Relaxed structures from a DFT study of N on Se's site at the Se core of the 30° Shockley partial in ZnSe (F-43m)

They can include metastable forms and reference structures, such as a clean host or a free molecule. Learned potentials proposed many of the starting structures, and made any amorphous part.

The defect in the dipole's cell (NSe287Zn288, net moment 1 μB), relaxed in r2SCAN:
576
Lattice="21.4935 -19.6491 0.9503 20.2659 19.6491 -1.1305 0 0 16.0278" pbc="T T T"
Zn 27.237 10.26 -0.517
Se 27.239 12.685 -0.476
Se 15.681 6.099 -0.387
Se 22.657 6.13 -0.353
Zn 24.948 6.975 -0.412
Se 17.986 9.378 -0.381
Se 24.935 9.412 -0.428
Zn 13.331 10.17 -0.446
Zn 20.299 10.205 -0.377
Se 13.36 12.65 -0.439
Se 20.317 12.66 -0.354
Zn 15.691 13.456 -0.366
Zn 22.635 13.498 -0.384
Zn 22.708 3.684 -0.272
Zn 17.99 6.917 -0.35
Se 22.672 15.945 -0.315
Zn 18.084 16.757 -0.271
Se 25.242 -0.422 -0.071
Zn 20.584 0.403 -0.092
Zn 27.485 0.466 -0.096
Zn 13.669 0.336 -0.021
Se 23.117 -3.68 0.096
Zn 18.444 -2.864 0.091
Zn 25.424 -2.881 0.12
Se 16.164 -3.697 0.165
Se 30.207 -3.627 0.231
Se 13.919 -6.973 0.344
Zn 30.189 -6.133 0.321
Zn 11.586 -2.877 0.348
Zn 9.292 -6.146 0.55
Se 9.289 -3.738 0.624
Zn 32.56 -2.917 0.573
Se 37.239 -3.725 0.659
Zn 4.732 -2.856 0.757
Se 4.82 -0.408 0.849
Se 39.701 -0.428 0.803
Se 32.773 -0.418 0.858
Zn 9.499 0.255 0.938
Zn 2.557 0.427 0.944
Zn 37.423 0.415 0.856
Se 37.585 2.864 1.06
Zn 5.13 3.673 1.179
Zn 33.083 3.795 1.204
Se 9.834 2.749 1.311
Se 33.065 6.209 1.275
Zn 30.743 0.668 1.405
Zn 7.529 6.879 1.366
Se 30.753 3.034 1.453
Se 12.168 6.042 1.52
Zn 28.408 7.032 1.461
Se 28.406 9.453 1.474
Zn 26.09 13.516 1.539
Zn 12.179 3.531 1.56
Se 26.127 6.16 1.588
Zn 14.479 6.88 1.603
Se 14.495 9.359 1.566
Se 21.466 9.395 1.625
Zn 16.814 10.18 1.619
Zn 23.772 10.231 1.582
Se 16.844 12.647 1.638
Se 23.778 12.672 1.611
Se 16.946 2.846 1.713
Se 23.891 2.858 1.741
Zn 19.239 3.666 1.739
Zn 26.152 3.726 1.66
Se 19.182 6.121 1.66
Zn 21.483 6.946 1.65
Zn 19.167 13.475 1.655
Se 19.219 15.933 1.725
Zn 21.548 16.777 1.702
Se 21.774 -0.418 1.93
Se 28.706 -0.407 1.934
Zn 17.145 0.396 1.917
Zn 24.052 0.415 1.913
Se 14.885 -0.434 1.986
Se 24.258 -16.768 2.098
Zn 19.645 -15.944 2.131
Se 19.627 -3.681 2.105
Se 26.638 -3.672 2.146
Zn 21.924 -2.868 2.087
Se 19.702 -13.493 2.209
Se 26.664 -13.507 2.21
Zn 22.027 -12.671 2.185
Se 22.041 -10.213 2.211
Zn 24.363 -9.406 2.221
Se 17.383 -6.948 2.242
Se 24.354 -6.941 2.191
Zn 19.687 -6.129 2.186
Zn 26.674 -6.148 2.233
Zn 14.98 -2.872 2.16
Zn 28.961 -2.896 2.189
Zn 15.123 -12.642 2.298
Se 29.024 -10.273 2.301
Se 15.103 -10.212 2.339
Zn 17.414 -9.389 2.256
Se 31.358 -6.958 2.343
Se 12.722 -3.741 2.336
Zn 31.341 -9.452 2.39
Zn 12.756 -6.153 2.357
Zn 10.458 -9.386 2.488
Se 10.446 -6.967 2.539
Zn 33.694 -6.187 2.509
Se 33.741 -3.702 2.578
Zn 8.15 -2.817 2.617
Se 5.841 -3.706 2.742
Zn 36.097 -2.906 2.667
Se 36.245 -0.437 2.848
Zn 6.054 0.369 2.845
Zn 40.872 0.417 2.818
Se 1.394 -0.413 2.943
Se 8.27 -0.45 2.87
Zn 34 0.462 2.884
Zn 36.481 3.72 3.078
Se 6.274 2.842 3.178
Se 34.154 2.889 3.187
Zn 8.678 3.492 3.327
Zn 31.909 7.028 3.296
Se 8.678 6.027 3.378
Zn 29.551 3.828 3.473
Se 29.588 6.235 3.451
Zn 10.991 6.872 3.499
Se 11.007 9.366 3.457
Zn 27.24 10.266 3.489
Se 27.241 12.692 3.529
Se 13.433 2.799 3.616
Se 15.687 6.105 3.618
Zn 24.953 6.979 3.596
Se 17.99 9.383 3.626
Se 24.939 9.417 3.579
Zn 13.331 10.174 3.56
Zn 20.303 10.21 3.63
Se 13.361 12.654 3.568
Zn 15.693 13.459 3.642
Zn 22.637 13.502 3.623
Se 27.33 2.891 3.67
Zn 15.725 3.636 3.691
Zn 22.716 3.688 3.737
Se 22.662 6.134 3.657
Zn 17.996 6.923 3.656
Se 20.32 12.664 3.654
Se 22.678 15.951 3.694
Zn 18.089 16.759 3.74
Se 20.433 2.855 3.758
Se 11.453 -0.516 3.862
Se 18.324 -0.416 3.945
Se 25.238 -0.421 3.939
Zn 20.602 0.408 3.925
Zn 27.483 0.466 3.912
Zn 13.658 0.328 3.985
Se 20.775 -16.777 4.125
Zn 23.111 -15.948 4.103
Se 23.116 -3.679 4.106
Zn 18.445 -2.863 4.102
Zn 25.423 -2.88 4.128
Se 23.175 -13.489 4.182
Zn 18.567 -12.662 4.223
Zn 25.509 -12.682 4.205
Se 25.531 -10.213 4.227
Zn 20.882 -9.397 4.217
Se 20.859 -6.943 4.194
Se 27.867 -6.942 4.247
Zn 16.213 -6.125 4.249
Zn 23.171 -6.138 4.188
Se 16.159 -3.687 4.175
Se 30.208 -3.626 4.236
Se 16.246 -13.488 4.292
Se 18.566 -10.215 4.256
Zn 27.863 -9.426 4.284
Zn 30.191 -6.132 4.326
Zn 13.944 -9.392 4.355
Se 13.918 -6.966 4.36
Zn 11.571 -2.844 4.354
Se 11.626 -10.2 4.475
Zn 9.29 -6.121 4.558
Se 9.273 -3.71 4.618
Zn 32.561 -2.916 4.579
Se 37.242 -3.722 4.668
Zn 4.737 -2.848 4.76
Se 39.711 -0.427 4.818
Se 4.837 -0.398 4.868
Se 32.772 -0.417 4.864
Zn 37.43 0.413 4.866
Zn 2.567 0.426 4.956
Se 37.589 2.862 5.066
Zn 5.115 3.687 5.159
Zn 33.084 3.8 5.212
Se 33.065 6.215 5.283
Zn 7.515 6.917 5.339
Zn 30.743 0.672 5.41
Se 9.9 2.775 5.4
Se 30.754 3.037 5.46
Se 12.186 6.092 5.527
Zn 28.409 7.035 5.469
Se 28.407 9.457 5.481
Zn 26.098 13.524 5.543
Zn 12.21 3.61 5.567
Se 26.128 6.162 5.597
Zn 14.502 6.904 5.608
Se 14.504 9.377 5.574
Se 21.47 9.4 5.633
Zn 16.824 10.19 5.627
Zn 23.777 10.238 5.589
Se 16.85 12.655 5.646
Se 23.786 12.681 5.618
Se 16.946 2.851 5.722
Zn 19.24 3.67 5.747
Zn 26.153 3.727 5.67
Se 19.183 6.125 5.668
Zn 21.485 6.95 5.658
Zn 19.175 13.481 5.664
Se 19.229 15.939 5.735
Zn 21.56 16.783 5.714
Zn 10.286 0.294 5.753
Se 23.891 2.859 5.752
Se 28.707 -0.406 5.94
Zn 17.147 0.402 5.937
Zn 24.05 0.415 5.927
Se 14.883 -0.425 6.005
Se 21.77 -0.416 5.953
Se 24.253 -16.765 6.102
Zn 19.65 -15.946 6.139
Se 19.623 -3.677 6.119
Zn 21.922 -2.867 6.097
Se 19.706 -13.495 6.216
Se 26.659 -13.494 6.208
Zn 22.032 -12.673 6.192
Se 22.045 -10.215 6.217
Zn 24.367 -9.408 6.227
Se 24.357 -6.943 6.197
Zn 19.685 -6.127 6.196
Zn 26.677 -6.15 6.238
Se 26.641 -3.673 6.152
Zn 14.985 -2.864 6.179
Zn 28.963 -2.894 6.196
Zn 15.122 -12.63 6.308
Se 29.02 -10.247 6.298
Zn 17.412 -9.383 6.265
Se 31.359 -6.953 6.349
Se 17.379 -6.941 6.254
Se 12.717 -3.724 6.338
Se 15.099 -10.198 6.356
Zn 31.345 -9.446 6.395
Zn 12.756 -6.143 6.373
Zn 10.459 -9.383 6.493
Se 10.447 -6.961 6.54
Zn 33.696 -6.184 6.517
Se 33.742 -3.7 6.585
Se 5.853 -3.689 6.749
Zn 8.173 -2.852 6.652
Zn 36.098 -2.905 6.675
Zn 40.891 0.416 6.832
Se 8.224 -0.422 6.896
Se 36.243 -0.436 6.853
Zn 5.988 0.458 6.87
Zn 33.999 0.463 6.888
Se 1.42 -0.408 6.967
Zn 36.482 3.717 7.081
Se 6.274 2.899 7.171
Se 34.155 2.889 7.192
Zn 8.663 3.653 7.307
Zn 31.91 7.037 7.304
Se 8.664 6.126 7.37
Zn 29.552 3.833 7.48
Se 29.59 6.241 7.459
Zn 11.003 6.892 7.514
Se 11.012 9.382 7.468
Zn 27.24 10.268 7.497
Se 27.242 12.697 7.535
Se 13.438 2.835 7.625
Se 15.689 6.115 7.628
Zn 24.95 6.979 7.604
Se 17.993 9.387 7.634
Se 24.939 9.419 7.587
Zn 13.336 10.179 7.572
Zn 20.307 10.214 7.639
Se 13.363 12.658 7.577
Zn 22.647 13.508 7.633
Se 27.332 2.893 7.678
Zn 15.739 3.652 7.705
Zn 22.709 3.686 7.747
Se 22.659 6.133 7.665
Zn 18 6.927 7.665
Se 20.328 12.669 7.662
Zn 15.695 13.46 7.651
Se 22.698 15.958 7.704
Zn 18.089 16.759 7.746
Se 20.423 2.853 7.77
Se 11.473 -0.457 7.948
Se 25.244 -0.422 7.945
Zn 20.575 0.405 7.944
Zn 27.487 0.468 7.919
Se 18.288 -0.412 7.981
Zn 13.715 0.4 8.001
Se 20.781 -16.778 8.134
Zn 23.117 -15.949 8.114
Se 23.12 -3.681 8.111
Zn 18.438 -2.858 8.115
Zn 25.426 -2.88 8.135
Se 23.179 -13.49 8.192
Zn 18.569 -12.663 8.227
Zn 25.514 -12.685 8.216
Se 25.533 -10.215 8.236
Zn 20.885 -9.399 8.222
Se 20.864 -6.946 8.197
Zn 23.175 -6.14 8.193
Se 16.149 -3.679 8.193
Se 30.208 -3.625 8.243
Se 16.249 -13.491 8.293
Se 18.57 -10.217 8.258
Zn 27.864 -9.426 8.295
Se 27.868 -6.941 8.255
Zn 16.206 -6.118 8.261
Zn 30.191 -6.13 8.333
Zn 11.561 -2.856 8.34
Zn 13.937 -9.362 8.371
Se 13.901 -6.929 8.391
Se 11.626 -10.189 8.483
Zn 9.295 -6.139 8.563
Se 9.281 -3.719 8.635
Zn 32.561 -2.915 8.586
Se 37.243 -3.721 8.675
Zn 4.759 -2.837 8.776
Se 39.705 -0.428 8.818
Se 4.898 -0.386 8.919
Se 32.772 -0.417 8.87
Zn 37.426 0.414 8.869
Zn 2.608 0.424 8.984
Zn 9.42 0.363 8.975
Se 37.589 2.863 9.073
Zn 5.125 3.684 9.187
Zn 33.084 3.798 9.217
Se 9.798 2.814 9.327
Se 33.067 6.213 9.287
Zn 30.744 0.672 9.416
Zn 7.512 6.922 9.377
Se 30.754 3.037 9.466
Se 12.162 6.049 9.536
Zn 28.41 7.042 9.476
Se 28.411 9.465 9.488
Zn 12.166 3.544 9.588
Se 26.13 6.164 9.603
Zn 14.478 6.876 9.622
Se 14.496 9.357 9.583
Se 21.469 9.397 9.641
Zn 16.815 10.178 9.636
Zn 23.776 10.238 9.598
Se 23.793 12.683 9.627
Zn 26.108 13.529 9.558
Se 16.923 2.838 9.736
Zn 26.153 3.73 9.676
Se 19.174 6.114 9.677
Zn 21.477 6.945 9.667
Se 16.847 12.646 9.653
Zn 19.17 13.475 9.67
Se 19.226 15.933 9.74
Zn 21.556 16.777 9.717
Se 23.892 2.859 9.757
Zn 19.223 3.658 9.76
Se 28.709 -0.406 9.948
Zn 24.054 0.415 9.93
Se 21.777 -0.42 9.951
Zn 17.055 0.386 9.971
Se 24.264 -16.766 10.113
Zn 19.65 -15.946 10.145
Se 19.628 -3.684 10.119
Zn 21.924 -2.871 10.102
Se 14.76 -0.41 10.077
Se 19.706 -13.495 10.222
Se 26.662 -13.497 10.225
Zn 22.031 -12.672 10.198
Se 22.046 -10.215 10.224
Zn 24.368 -9.408 10.235
Se 24.358 -6.943 10.205
Zn 19.69 -6.132 10.198
Zn 26.677 -6.149 10.246
Se 26.642 -3.673 10.159
Zn 28.964 -2.894 10.203
Zn 14.946 -2.848 10.178
Zn 15.124 -12.638 10.308
Se 15.106 -10.207 10.347
Se 29.019 -10.243 10.315
Zn 17.417 -9.387 10.268
Se 17.386 -6.947 10.253
Zn 31.343 -9.442 10.407
Se 31.358 -6.95 10.358
Zn 12.729 -6.052 10.399
Se 12.654 -3.619 10.399
Zn 10.463 -9.37 10.503
Zn 33.696 -6.183 10.525
Se 10.447 -6.946 10.554
Se 33.741 -3.699 10.592
Zn 8.21 -2.856 10.691
Zn 36.097 -2.904 10.681
Se 5.879 -3.683 10.762
Zn 40.877 0.418 10.83
Se 36.242 -0.435 10.858
Zn 6.123 0.402 10.947
Zn 33.998 0.463 10.895
Se 1.401 -0.413 10.957
Se 8.403 -0.441 10.987
Zn 36.482 3.718 11.088
Se 6.281 2.865 11.192
Se 34.154 2.889 11.198
Zn 31.91 7.03 11.308
Zn 8.664 3.589 11.352
Se 8.667 6.084 11.388
Zn 29.551 3.83 11.485
Se 29.589 6.237 11.464
Zn 10.997 6.88 11.521
Se 11.008 9.372 11.473
Zn 27.245 10.278 11.504
Se 27.258 12.708 11.546
Se 13.348 2.702 11.625
Se 15.657 6.054 11.633
Zn 24.951 6.982 11.61
Se 17.979 9.362 11.64
Se 24.943 9.422 11.593
Zn 13.332 10.174 11.576
Zn 20.293 10.198 11.645
Se 13.36 12.653 11.582
Zn 22.637 13.497 11.639
Se 27.331 2.891 11.683
Zn 15.651 3.568 11.709
Se 22.659 6.133 11.671
Zn 17.967 6.894 11.67
Se 20.319 12.655 11.668
Zn 15.692 13.458 11.656
Se 22.684 15.946 11.708
Zn 18.085 16.758 11.75
Se 20.424 2.85 11.773
Zn 22.709 3.686 11.751
Zn 20.583 0.402 11.934
Zn 27.487 0.467 11.925
Se 18.303 -0.426 11.952
Se 25.244 -0.423 11.951
Se 20.779 -16.777 12.14
Zn 23.116 -15.948 12.12
Se 23.12 -3.683 12.117
Zn 18.431 -2.872 12.111
Zn 25.427 -2.882 12.142
Zn 13.278 0.188 12.058
Se 23.176 -13.489 12.199
Zn 18.568 -12.664 12.234
Zn 25.51 -12.683 12.227
Se 25.531 -10.214 12.245
Zn 20.885 -9.4 12.229
Se 20.864 -6.947 12.205
Zn 23.175 -6.141 12.201
Se 16.145 -3.687 12.178
Se 16.248 -13.491 12.299
Se 18.57 -10.218 12.265
Zn 27.861 -9.421 12.308
Se 27.866 -6.938 12.265
Zn 16.212 -6.12 12.257
Zn 30.191 -6.13 12.342
Se 30.208 -3.625 12.251
Zn 13.942 -9.384 12.356
Se 13.915 -6.957 12.352
Se 11.627 -10.197 12.486
Zn 11.583 -2.596 12.477
N 11.585 -0.659 12.456
Zn 9.313 -6.105 12.583
Zn 32.561 -2.915 12.594
Se 9.334 -3.689 12.669
Se 37.24 -3.723 12.68
Zn 4.746 -2.858 12.783
Se 39.701 -0.428 12.821
Se 4.842 -0.407 12.885
Se 32.772 -0.417 12.877
Zn 37.423 0.414 12.876
Zn 2.569 0.427 12.967
Zn 9.94 0.174 13.057
Se 37.587 2.863 13.08
Zn 5.12 3.677 13.196
Zn 33.083 3.797 13.224
Se 9.857 2.723 13.335
Se 33.065 6.211 13.294
Zn 30.743 0.67 13.424
Zn 7.513 6.914 13.381
Se 30.753 3.035 13.472
Se 12.169 6.054 13.54
Zn 28.407 7.033 13.481
Se 28.405 9.454 13.494
Zn 12.169 3.559 13.578
Se 26.127 6.16 13.608
Zn 14.484 6.877 13.622
Se 14.496 9.356 13.586
Se 21.464 9.392 13.646
Zn 16.814 10.177 13.639
Zn 23.772 10.232 13.603
Se 23.784 12.675 13.632
Zn 26.099 13.519 13.562
Se 16.92 2.833 13.729
Zn 26.152 3.726 13.681
Se 19.171 6.112 13.68
Zn 21.474 6.942 13.67
Se 16.844 12.644 13.658
Zn 19.167 13.473 13.675
Se 19.219 15.931 13.745
Zn 21.548 16.777 13.721
Se 23.891 2.857 13.762
Zn 19.217 3.656 13.757
Zn 17.083 0.38 13.923
Zn 24.052 0.413 13.934
Se 14.819 -0.446 13.974
Se 21.775 -0.421 13.951
Se 28.708 -0.407 13.955
Se 24.256 -16.767 14.12
Se 19.625 -3.684 14.122
Zn 21.921 -2.871 14.105
Zn 19.649 -15.946 14.153
Se 19.704 -13.495 14.23
Se 26.66 -13.503 14.229
Zn 22.03 -12.673 14.207
Se 22.044 -10.215 14.233
Zn 24.366 -9.409 14.246
Se 24.357 -6.944 14.214
Zn 19.686 -6.131 14.205
Se 26.641 -3.674 14.168
Zn 14.972 -2.871 14.197
Zn 28.963 -2.895 14.212
Zn 15.123 -12.638 14.314
Se 29.018 -10.25 14.321
Zn 17.413 -9.388 14.273
Se 17.383 -6.949 14.256
Zn 26.676 -6.151 14.258
Se 12.72 -3.749 14.345
Se 15.101 -10.208 14.351
Zn 31.343 -9.45 14.414
Se 31.358 -6.956 14.365
Zn 12.757 -6.155 14.37
Zn 10.458 -9.391 14.507
Zn 33.694 -6.186 14.531
Se 10.45 -6.974 14.558
Se 33.74 -3.701 14.599
Zn 36.096 -2.906 14.688
Zn 8.178 -2.841 14.684
Se 5.858 -3.698 14.769
Se 8.271 -0.418 14.814
Zn 40.87 0.417 14.835
Se 36.242 -0.437 14.866
Zn 6.024 0.41 14.893
Zn 33.997 0.462 14.903
Se 1.391 -0.413 14.957
Zn 36.48 3.718 15.095
Se 6.274 2.864 15.195
Se 34.153 2.888 15.206
Zn 8.675 3.564 15.319
Zn 31.909 7.026 15.317
Se 8.67 6.066 15.382
Zn 29.551 3.827 15.493
Se 29.587 6.234 15.471
Zn 10.997 6.869 15.528
Se 11.008 9.364 15.48
Se 13.426 2.795 15.628
Se 27.33 2.89 15.69
Zn 15.718 3.631 15.716
Se 11.482 -0.556 15.842
Se 20.423 2.851 15.773
Se 18.304 -0.42 15.943
Se 20.776 -16.777 16.148
Zn 23.114 -15.949 16.13
Se 23.176 -13.49 16.206
Zn 18.566 -12.663 16.241
Zn 25.513 -12.689 16.234
Zn 20.881 -9.399 16.236
Se 20.86 -6.946 16.212
Zn 23.171 -6.139 16.208
Se 16.245 -13.49 16.306
Se 18.566 -10.216 16.272
Se 25.531 -10.219 16.253
Zn 27.864 -9.433 16.32
Se 27.867 -6.947 16.274
Zn 16.213 -6.133 16.266
Zn 13.944 -9.397 16.371
Se 11.625 -10.202 16.496
